crystal, space group, method, result
cubic Cu3 Gd3 Sb4, "I-43d, cubic", r2SCAN, ΔEf -0.82 eV atom⁻¹
(101)-oriented orthorhombic Co1 Fe5 surface, "Cmmm, orthorhombic", r2SCAN, work function 4.13 eV